First-principles data

When cubic perovskite RuBaO3 (+2% uniaxial strain along [111]) is calculated with DFT (PBE), the theoretical band gap is 0.0 eV. When TaW2TiSi4 (space group Pmm2, #25) is calculated with DFT (PBE), the density of states within about 0.2 eV of the Fermi level is 0.399 states/eV per atom. We ran DFT (PBE) on Cu5Pt (space group C2/m, #12) (remark: doubtful: it includes the strain energy of another functional's geometry) and found that its formation energy is -0.1 eV/atom. When TiN (+2% uniaxial strain along [001]) is calculated with DFT-LDA, the lowest optical phonon at the zone centre (negative if imaginary) is 490.3 cm⁻¹. We ran WC on AlSrGeH (space group P3m1, #156) and found that its theoretical smallest direct gap is 1.301 eV. We ran r2SCAN meta-GGA on an ultrathin sheet of TiZrPtS6 (+0.75% biaxial strain in its plane) and found that its ionization potential is 6.5 eV. We ran rigid-ion Morse (force field) on ordered Sn0.5Ge0.25Si0.25O2 (space group Pmmm, #47) (+2% biaxial strain in the (100) plane) and found that its volume is 11 Å³/atom. We ran PET-MAD-S 1.6 (machine-learned potential) on InSe (space group Pnnm, #58) (remark: doubtful: it relaxed to a cell whose proportions differ from the given one's by over 8%; without LO-TO splitting) and found that its highest zone-center phonon is 236 cm-1. In the lab, InSe (γ (3R), R3m) shows a highest zone-centre phonon of 225 cm⁻¹ (single crystal, A1 nonpolar mode, Raman scattering).